Crystal, Symmetry, Method, Result
Nb3MoIr4, Pmmm, r2SCAN meta-GGA, average Bader volume of Nb 12.4 Å³; average Bader volume of Mo 13.3 Å³; average Bader volume of Ir 18.5 Å³
Co3VSe2S2, Cmm2, r2SCAN meta-GGA, Pugh's ratio B/G 1.72; longitudinal sound velocity 3.91 km/s; transverse sound velocity 2.24 km/s; average sound velocity 2.49 km/s; Debye temperature (Θ_D) 275 K; theoretical minimum κ_L 0.64 W/(m K)